Calculated properties

* Ti5Si3 (P63/mcm, hexagonal), C interstitial (C_i), in 1 bar CH4 + 1 bar H2, provided no compound precipitates: RPBE on rescaled r2SCAN geometries (remark: not checked against measurements; beyond the dilute limit, so only a formal value) log₁₀ solubility of C (C/host atomic ratio) at 100 °C 14.5, log₁₀ solubility of C (C/host atomic ratio) at 400 °C 10.0, log₁₀ solubility of C (C/host atomic ratio) at 800 °C 8.2